Simulation summary

Crystal	Case	Functional	Remark	F 1s binding energy minus that of fluorine substituting for oxygen in charge state +1 [eV]
monoclinic hafnia	Ca on the Hf site complexed with a F interstitial defect ($\mathrm{Ca_{Hf}}$–$\mathrm{F_{i}}$), charge -3, atom: F with 2 Hf at 2.20 to 2.21 Å, 7 O at 2.35 to 2.73 Å and 1 Ca at 2.47 Å, part of the defect	PBEsol ΔSCF on r2SCAN geometries	such values missed their lab check, which had only other elements	-2.45